According to r²SCAN+rVV10, W impurity at the coincidence-matched Mo(110)/bilayer-graphene heterointerface (most stable site, one solute atom per 1.12 nm², matched at 16:22 surface cells, rotated by 6.2°, graphene strained by -0.1% and -2.6%) (remark: an idealized interface, with no sites tried inside the graphene) has a minimum W-Mo distance from the solute of 2.66 angstrom, a Bader charge of the W solute of -0.12 e, a Hirshfeld-partitioned magnetic moment of solute W of 0.00 μB and a Voronoi atomic volume of segregated W of 15.5 Å^3.